Calculated properties

LDA gives Ni₃PdSi₈ [#221] a DOS within ~0.4 eV of E_F of 0.284 states/eV per atom, a highest Γ-point phonon frequency of the simulation cell of 421.1 cm-1 and an excess enthalpy over a mechanical mixture of Fm3̄m NiSi₂ and Fm3̄m PdSi₂ of 14.59 meV per atom.
optB88-vdW predicts that CaRhPtO₆ [#149] has a volume per atom of 12.9 Å^3/atom.